Computed values

- NaSbP2S6(100) surface (#4): r2SCAN surface energy 0.1 J/m²
- cobalt aluminum silicide CoAlSi6 (#148), (02-21) surface, no spin: r2SCAN surface energy 1.2 J/m²
- reidite (ZrSiO4) (#88), (001) surface: r2SCAN surface energy 1.1 J/m²
- molybdenum iridium germanide Mo6IrGe (#200), (210) surface: r2SCAN surface energy 2.9 J/m²